compound	space group	system	theory	result
InCdAgS₃	Cm	-	r²SCAN	shear modulus 15 GPa; Young's modulus 42 GPa
Al₃Ti₂Li	P4/mmm	(001) slab	r²SCAN	adsorption energy of O by r2SCAN -2.66 eV
Cu₂V	I4/mmm	(001) slab	r²SCAN	surface energy 1.79 J/m²
Ti₃ZrBa₄O₁₂	I4mm	-	HSE	net magnetic moment 0.00 μB per atom
HgGa4Sb4Te	R3m	-	HSE	complexity factor of the holes in HSE06 1.0; hole mass in HSE06, in the lightest direction 0.17 mₑ; hole mass in HSE06, in the heaviest direction 0.69 mₑ; least vertical distance from the holes' band to the next, near its edge, in HSE06 0.09 eV; assured complexity factor of the holes in HSE06 1.0; assured density-of-states mass of the holes in HSE06 0.22 mₑ
SnCuAg₂S₄	I4̄2m	(112) slab	r2SCAN+rVV10	surface energy 0.62 J/m²
SnBeAg₂Te₄	I4̄2m	-	HSE	theoretical least direct gap 0.30 eV
CuCaSr	Cmcm	-	HSE	theoretical band gap 0.00 eV